DFT results

| formula | symmetry | theory | result |
|---|---|---|---|
| Ba2PtGe | Amm2, #38 | r2SCAN meta-GGA | Pt-site Vzz -41.3 ×10²¹ V/m²; asymmetry parameter of the electric field gradient at Pt 0.01; asymmetry parameter of the electric field gradient at Ge 0.91 |
| CaHgBr2 | R-3m, #166 | r²SCAN+rVV10 | Hg-site Vzz 0.40 ×10²¹ V/m²; asymmetry parameter of the electric field gradient at Hg 0.00 |